Calculated properties

| formula | case | functional | remark | stable charge with the Fermi level at the VBM of 4H-SiC [e] | stable charge with the Fermi level at the CBM of 4H-SiC [e] |
|---|---|---|---|---|---|
| a regular C-C bond with added S near the interface of SiO2 on the polar faces of 4H-SiC (model 4) | 1.1 Å into the 4H-SiC from interface 1, the Si face, (0001), of 4H-SiC against SiO2 | DFT-HSE06 | one site in one model; shallow levels aren't counted; the defect moves or rebonds away from this site | 2 | 0.00 |